Compound, System, Method, Length of the new C-In bond in the product [Å], Length of the new H-N bond in the product [Å]
adsorbate-free InN(10-10), "reaction C3H8(g) → CH(CH3)2* + H* (dissociative adsorption; CH(CH3)2 goes to the In atom and H to the N atom) at two top atoms that face each other across a trough (bare In and bare N), 1.61 nm² cell", r2SCAN+rVV10, 2.21, 1.02